{"compound": "Pt3Sn(111) on PbO(001) (litharge structure)", "method": "r2SCAN+rVV10", "film–substrate separation [Å]": 2.60}
{"compound": "amorphous Ga2O3 on InP", "method": "dielectric-dependent PBE0", "remark": "a learned potential made the glass; this method failed its lab check", "calculated dielectric film band gap (E_g) [eV]": 4.686}
{"compound": "B substituting for Ge at the interface between GeO2 and the Ge(001) substrate", "system": "areal density 0.78 × 10¹⁴ cm⁻²", "method": "DFT (r2SCAN)", "remark": "an idealized interface; this method failed its lab check", "E(impurity at interface) − E(impurity in bulk Ge) [eV]": -2.09}
{"compound": "I4/mmm TiAl3(001) on Fm-3m Yb(100)", "method": "r2SCAN+rVV10", "work of separation (WoS) [J/m^2]": 2.04, "smallest cross-interface atomic separation [Å]": 3.21}